First-principles data

dissociative electron attachment to gas-phase C2H5 forming CH2⁻ and CH3, parent molecule: ethyl radical
functional: PBE0-D3(BJ)//ωB97X-D3(BJ)
remark: not checked against measurements
thermochemical threshold Eth(0 K): 3.71 eV

gas-phase dissociation HfH(NMe2)2⁺ → Hf(NMe2)2⁺ + H
functional: ωB97M-V//ωB97X-D3(BJ)
remark: not checked against measurements
fragmentation energy at 0 K: 3.10 eV